We ran DFT (r2SCAN) on aluminum incorporated on the zinc sublattice in hexagonal Sn3ZnZr5 (P63/mcm) (1 out of 4) and found that its cell length a is 8.682 angstrom, its unit-cell parameter c is 5.893 angstrom, its mean distance between the dopant and its 8 nearest neighbours is 2.801 angstrom and its relative change in volume per atom is 0.225 %.
When a thin (001)-oriented layer of CuBaSe2 (thickness t ≈ 9 Å (ordered-cell indices)) is calculated with DFT (PBEsol), the cell length a is 4.559 angstrom, the mean nearest-neighbour distance is 2.630 angstrom and the thickness between the outermost atoms is 6.822 angstrom.
When Al substituting for Co in V2CoGa (P4/mmm) (1 in 8) is calculated with DFT (r2SCAN), the cell length a is 3.632 angstrom, the unit-cell parameter c is 3.903 angstrom, the mean distance between the dopant and its 12 nearest neighbours is 2.672 angstrom and the relative change in volume per atom is 3.636 %.
We ran DFT (r2SCAN) on In substituting for Al in CaAl2Se4 (Cccm) (1 in 12) and found that its cell length a is 6.278 angstrom, its cell length b is 10.70 angstrom, its unit-cell parameter c is 10.70 angstrom, its mean distance between the dopant and its 4 nearest neighbours is 2.577 angstrom and its relative change in volume per atom is 0.936 %.
We ran DFT (r2SCAN) on yttrium incorporated on the hafnium sublattice (13-fold site) in tetragonal AuRhHf4 (P4/mmm) (1 out of 16) and found that its cell length a is 3.249 angstrom, its unit-cell parameter c is 11.21 angstrom, its mean distance between the dopant and its 13 nearest neighbours is 3.115 angstrom and its relative change in volume per atom is 1.296 %.
We ran DFT (r2SCAN) on selenium incorporated on the cadmium sublattice in monteponite (CdO) (1 out of 16) and found that its cell length a is 4.751 angstrom, its mean distance between the dopant and its 6 nearest neighbours is 2.191 angstrom and its relative change in volume per atom is 2.916 %.
We ran hybrid DFT (HSE06) on Cd4GaP7 (P1) (far pair) and found that its cell length a is 7.473 angstrom, its cell length b is 7.674 angstrom, its unit-cell parameter c is 10.13 angstrom and its shortest Ga···Ga pair distance d_min is 3.965 angstrom.
When monoclinic Bi2ZnBa2 (C2/c) is calculated with DFT (r2SCAN), the cell length a is 10.25 angstrom, the cell length b is 14.47 angstrom and the unit-cell parameter c is 7.144 angstrom.